With r²SCAN+DMFT at 600 K with no U on the anions, paramagnetic, from the conductivity under 0.5 eV, we obtain for ZnMn2Te4 in Fd-3m (double counting: following, bands: r2scan, kelvin: 600, wavelength: 5000) a plasma energy of the conductivity under 0.5 eV by DMFT of 2.61 eV.
Calculations on Co3Sn2 in Pnma with r²SCAN+DMFT at 600 K with a fixed double counting, paramagnetic, from the conductivity under 0.5 eV yield a plasma energy of the conductivity under 0.5 eV by DMFT of 3.61 eV.
Calculations on orthorhombic YCo2Ga3 in Cmcm with r²SCAN+DMFT at 600 K with a fixed double counting, paramagnetic, from the conductivity under 0.5 eV yield a plasma energy of the conductivity under 0.5 eV by DMFT of 4.04 eV.
Calculations on Hf3TiN4 in R-3m with r²SCAN+DMFT at 600 K with no U on the anions, paramagnetic, from the conductivity under 0.5 eV yield a plasma energy of the conductivity under 0.5 eV by DMFT of 8.00 eV.